First-principles data

compound, space group, case, theory, remark, result
interstitial H in amorphous In-Sn-Zn oxide (In:Sn:Zn = 1:1:1), -, "charge +1, as a hydroxyl whose O is bonded to Sn at 2.12 Å, Zn at 2.19 Å, In at 2.19 Å, with the next O 1.99 Å from H", r2SCAN, a learned potential made the glass; this method's wavenumbers just missed their lab check, harmonic O-H stretch wavenumber 3470 cm-1; O-H bond length 0.979 Å; Bader charge of H 0.62 e
diffusion of the pair of substitutional Cu and a vacancy on Ni sites along the Σ7 (321)[-111] symmetric tilt grain boundary in CsCl-type NiAl, -, -, RPBE, not checked against measurements, "migration barrier (along [-111]) 1.87 eV; migration barrier (along [1-45]) 1.88 eV; migration barrier in the easiest direction minus the bulk's -0.53 eV; migration barrier in the easiest direction minus the bulk's, plus the segregation energy -0.84 eV"
gaseous FeH2, -, name: iron dihydride, binary-encounter-Bethe (BEB) theory on Hartree-Fock orbitals with an ωB97M-V threshold, not checked against measurements, "electron-impact ionization rate coefficient (Maxwellian electrons, kT = 2 eV) 1.9e-16 m³/s"
silicon carbodiimide nitride, Aea2, Pd replacing Si (Pd(Si)), r2SCAN, the spin is unsure, "local moment on the Pd atom (charge +1, in its PAW sphere) 0.18 μB; local moment on the Pd atom (charge -1, in its PAW sphere) 0.51 μB; local moment on the Pd atom (charge -2, in its PAW sphere) 1.17 μB; local moment on the Pd atom (charge -3, in its PAW sphere) 0.67 μB"
amorphous Si3N4 with surface densities of 4.3 F per nm² and 4.3 NH per nm², -, "O atom (in C2H3O2; bonded to C, and to Si of the surface) of reacted acetic acid (split into C2H3O2 (on Si) and H (on N)), surface coverage 0.86 nm⁻²", PBEsol ΔSCF on r²SCAN+rVV10 geometries, "its lab check passed, but had no case like this; one small patch, and a learned potential made the glass; the surface is metastable, as it has a lower form; other products may be lower", "core-level O 1s binding energy (from the vacuum level of the adsorbate-free surface, calibrated to one measured line) 537.63 eV"
gallium nitride, -, "Pt replacing Ga (Pt(Ga)), charge +1, spin 1, about Cs symmetry, nucleus: Ga with 4 N at 1.93 to 1.96 Å, 3.22 Å from the atom with the most spin", r²SCAN on HSE06 geometries, the ground state is unsure, quadrupole coupling eQVzz/h of ⁶⁹Ga 9.42 MHz; net spin on the atom (in its Voronoi cell) 0.001 electrons
hexagonal lanthanum oxide, -, "native O interstitial (O(i)), net spin moment: 0 μB for charge 0, 1 μB for charge -1, metastable defect configuration for charge 0", DD-r²SCAN, a lower electronic state was found; one charge is never the lowest (negative U); from an extrapolated curve; such values missed their lab check, "relaxation energy (charge -1, from the geometry of charge 0) 4.47 eV"
"a-InGaZnO4 (low density, 5.53 g/cc)", -, "O atom (neighbours Ga at 1.83 Å (which has 4 O), Ga at 1.89 Å (4 O), In at 2.20 Å (6 O)), defect-free, melt-quenched sample 5, broadened by 1 eV, energy scale aligned to the experimental peak of ZnO", r²SCAN with half a core hole, not checked against measurements; a learned potential made the glass, peak cross-section of the O K-edge absorption (1st of 3 peaks) 1.17 Mb; peak cross-section of the O K-edge absorption (2nd of 3 peaks) 0.79 Mb; peak cross-section of the O K-edge absorption (3rd of 3 peaks) 0.39 Mb